Computed values

| compound | space group | method | remark | formation energy [eV/atom] |
|---|---|---|---|---|
| monoclinic CrInScF6 | C2 | r2SCAN+rVV10 | doubtful: it includes the strain energy of another functional's geometry | -3.13 |